Calculated properties

Formula  Case  Theory  Remark  Result
clean (110) surface of tungsten  one impact of a neutral 75 eV Ar atom, incident along the normal, on a line that passes 0.87 Å from W at the top and 0.84 Å from W 2.1 Å below the top, slab at 0 K, depths below the host's highest atom, negative above it  r²SCAN molecular dynamics  one trajectory, not a mean  distance between the projectile and the closest atom at time 19.4 fs 1.36 Å; distance between the projectile and the closest atom at time 23.3 fs 1.71 Å; distance between the projectile and the closest atom at time 36.4 fs 1.68 Å; distance between the projectile and the closest atom at time 49.6 fs 2.57 Å; distance between the projectile and the closest atom at time 61.5 fs 3.34 Å; distance between the projectile and the closest atom at time 73.3 fs 4.29 Å
Cl-covered monoclinic HfO$_{2}$($\bar{1}$11) with 2.3 terminal (on-top) and 6.9 bridging Cl per nm²  one impact of a neutral 50 eV Ar atom, incident along the normal, on a line that passes 0.48 Å from Cl 1.1 Å above the top and 1.72 Å from Hf 0.6 Å below the top, slab at 0 K, depths below the host's highest atom, negative above it  r²SCAN molecular dynamics  one trajectory, not a mean  distance between the projectile and the closest atom at time 39.7 fs 2.39 Å; distance between the projectile and the closest atom at time 92.7 fs 2.28 Å; distance between the projectile and the closest atom at time 131.1 fs 2.92 Å; distance between the projectile and the closest atom at time 165.2 fs 3.02 Å; distance between the projectile and the closest atom at time 201.2 fs 3.93 Å
α-cristobalite SiO$_{2}$(101) surface with 4.9 F atoms per nm²  one impact of a neutral 25 eV Ar atom, incident along the normal, aimed at a point 0.1 Å from the highest Si atom, on a line that passes 0.72 Å from F 1.3 Å above the top and 0.10 Å from Si 0.1 Å below the top, slab at 0 K, depths below the host's highest atom, negative above it  r²SCAN molecular dynamics  one trajectory, not a mean  distance between the projectile and the closest atom at time 1.2 fs 3.23 Å; distance between the projectile and the closest atom at time 7.1 fs 2.60 Å; distance between the projectile and the closest atom at time 13 fs 2.01 Å; distance between the projectile and the closest atom at time 20.4 fs 1.62 Å; distance between the projectile and the closest atom at time 30.8 fs 2.21 Å; distance between the projectile and the closest atom at time 44.4 fs 1.96 Å
single-layer WSe$_{2}$  one impact of a neutral 35 eV Ar atom, incident along the normal, aimed at a point 0.1 Å from the middle of the widest gap between the top atoms, on a line that passes 1.81 Å from Se at the top and 1.94 Å from Se at the top, slab at 0 K, depths below the host's highest atom, negative above it  r²SCAN molecular dynamics  one trajectory, not a mean  distance between the projectile and the closest atom at time 1 fs 3.87 Å; distance between the projectile and the closest atom at time 6 fs 3.31 Å; distance between the projectile and the closest atom at time 11 fs 2.79 Å; distance between the projectile and the closest atom at time 16.2 fs 2.34 Å; distance between the projectile and the closest atom at time 21.7 fs 2.03 Å; distance between the projectile and the closest atom at time 22.9 fs 1.99 Å